Calculated properties

formula, space group, system, theory, result, experimental value
Li3UO4 (lithium uranium oxide), I4/mmm, +2% uniaxial strain along [100], OFR2, net magnetization 0.12 μB/atom, -
Zr3S2Se3Te, P3m1, -, r2SCAN+rVV10, bulk modulus K 33 GPa, -
TiSSe, P-3m1, -, HSE06+D3(BJ), ΔHf -1.44 eV per atom, -
chalcopyrite AgInS2, I-42d, -, B3LYP, theoretical Eg^dir 1.704 eV, band gap 1.87 eV (tetragonal chalcopyrite)